tungsten ditelluride, 2D form, bilayer, 180° twist, Te on top of W by HSE06 -> computed minimum vertical band gap 1.579 eV
indium monosulfide, 2D form by PBEsol+D3 -> computed minimum vertical band gap 1.851 eV
MoSSe, sheet by PBE -> computed minimum vertical band gap 1.657 eV
tin disulfide, 2D form, 180°-twisted bilayer, S-on-S stacking by HSEsol -> computed minimum vertical band gap 2.492 eV
CuI, sheet by r2SCAN+D3(BJ) -> computed minimum vertical band gap 2.567 eV
CdInAlS4, sheet, two layers, turned 180°, S over S by HSE06@PBE -> computed minimum vertical band gap 1.875 eV
SnBiSbS4, 2D form, bilayer, 180° twist, S above subsurface S by LDA -> computed minimum vertical band gap 0.540 eV
bismuth telluride, 2D form, untwisted bilayer, Te over a subsurface Te site of the other layer by LDA -> computed minimum vertical band gap 0.579 eV
Bi2SeTe2, sheet, two layers, turned 180°, Te over Se by LDA -> computed minimum vertical band gap 0.699 eV
molybdenum ditelluride, 2D form, bilayer, one layer rotated by 180°, Te at the hollow site by LDA (VWN) -> computed minimum vertical band gap 1.099 eV
ZrSSe, 2D form, bilayer, 180° twist, S on top of Zr by r2SCAN -> computed minimum vertical band gap 1.417 eV
Sb2Se2Te, 2D form, bilayer, 180° twist, Se on top of Te by LDA -> computed minimum vertical band gap 0.510 eV
In2TeSe, 2D form by PBE -> computed minimum vertical band gap 1.165 eV
indium monoselenide, 2D form, 180°-twisted bilayer, Se-on-Se stacking by r2SCAN+rVV10 -> computed minimum vertical band gap 1.715 eV
BiSbSe2Te, sheet by r2SCAN+rVV10 -> computed minimum vertical band gap 1.337 eV
WSeTe, 2D form, bilayer, one layer rotated by 180°, Se at the hollow site by RPBE -> computed minimum vertical band gap 0.971 eV
LaLuGeI2, sheet, two layers, turned 180°, I over Lu by HSE06 (remark: doubtful: the run may have ended in a false, metastable or unconverged electronic or spin state) -> computed minimum vertical band gap 0.557 eV
bismuth selenide, 2D form, bilayer, 180° twist, Se on top of Bi by PBE+D4 -> computed minimum vertical band gap 0.633 eV
ZrAsBr, sheet, two layers, turned 180°, As over Br by LDA -> computed minimum vertical band gap 1.278 eV
Sc2SeTe2, 2D form, bilayer, 0° twist, Te atop Te by LDA -> computed minimum vertical band gap 0.857 eV
tungsten disulfide, 2D form, parallel-stacked bilayer, S on top of W by LDA -> computed minimum vertical band gap 1.929 eV
zirconium disulfide, 2D form, parallel-stacked bilayer, S on top of Zr by SCAN -> computed minimum vertical band gap 1.998 eV
gallium(II) sulfide, 2D form by LDA -> computed minimum vertical band gap 2.494 eV
molybdenum diselenide, 2D form, parallel-stacked bilayer, Se on top of Mo by HSE06@PBE -> computed minimum vertical band gap 1.981 eV
InGaSeTe, 2D form, parallel-stacked bilayer, Se on top of Te by HSE06@PBE -> computed minimum vertical band gap 0.709 eV
BiSbSe3, 2D form, 180°-twisted bilayer, Se-on-Se stacking by HSE06+D3(BJ) -> computed minimum vertical band gap 1.067 eV
bismuth sulfide, 2D form, bilayer, 180° twist, S on top of Bi by LDA (VWN) -> computed minimum vertical band gap 0.732 eV
platinum diselenide, 2D form, untwisted bilayer, Se over a subsurface Se site of the other layer by HSE06 -> computed minimum vertical band gap 1.270 eV
platinum dioxide, 2D form, bilayer, 180° twist, O above subsurface O by PBE+D3(BJ) -> computed minimum vertical band gap 2.030 eV
AsSbSe2Te, 2D form by PBE+D3 (remark: doubtful) -> computed minimum vertical band gap 1.048 eV
InGaTe2, 2D form, untwisted bilayer, Te facing a hollow of the other layer by PBE+D3(BJ) -> computed minimum vertical band gap 0.932 eV
WSe2, sheet, two layers, parallel, Se over a hollow by r2SCAN -> computed minimum vertical band gap 1.684 eV